DFT results

* orthorhombic intermetallic NbCuNi6 in No. 65, -3% biaxial strain in (001), no Poisson relaxation: vdW-DF2 calculated electronic band gap 0.00 eV
* rhombohedral KMgN3O6 in No. 146: PBE0 calculated electronic band gap 5.37 eV